ScN (110) (Fm-3m), 15.9 Å thick slab, stepped cut, 4.50 × 6.36 Å surface cell, topmost N atom
functional: r²SCAN
net Bader charge: -1.84 e
d_min(N-Sc): 2.085 Å